DFT results

HfTiPd2 [I4/mmm] / DFT (r2SCAN) / formation energy per atom: -0.56 eV atom⁻¹
La3Sb5O12 [I-43m] / DFT (r2SCAN) / formation energy per atom: -2.37 eV atom⁻¹
Cs2AuH2 [I4/mmm] / r2SCAN+rVV10 / formation energy per atom: -0.26 eV atom⁻¹
Ti3N2F2 [R-3m] / DFT (r2SCAN) / formation energy per atom: -2.45 eV atom⁻¹
RbSc3O5 [Pnma] / DFT (r2SCAN) / formation energy per atom: -3.47 eV atom⁻¹
V4Si4SbAs3 [P4mm] / revTPSS / formation energy per atom: -0.49 eV atom⁻¹
AgAuPbSn4Bi [I-4] / DFT (PBEsol) / formation energy per atom: 0.08 eV atom⁻¹
Y4C7 [P2_1/c] / r2SCAN+rVV10 / formation energy per atom: -0.47 eV atom⁻¹
AgIn23Sb8S48 [Pm] / HSEsol / formation energy per atom: -0.53 eV atom⁻¹
SbAs3O6 [P2_1] / r2SCAN+rVV10 / formation energy per atom: -1.34 eV atom⁻¹
TiGeSi [Cmcm] / DFT (r2SCAN) / formation energy per atom: -0.45 eV atom⁻¹
Y2HfTe4S [Pnma] / r2SCAN+rVV10 / formation energy per atom: -1.47 eV atom⁻¹